{"formula": "half-Heusler ThNiSn(110)/cubic BAs(110) junction", "xc": "r2SCAN+rVV10", "W_sep [J m⁻²]": 2.05, "shortest nearest-neighbour distance across the interface [Å]": 2.34, "interface dipole barrier [eV]": -1.46}
{"formula": "Fm-3m LaP(100) on Fm-3m GeTe(100)", "xc": "r2SCAN+rVV10", "W_sep [J m⁻²]": 1.11, "shortest nearest-neighbour distance across the interface [Å]": 2.50, "interface dipole barrier [eV]": -1.18}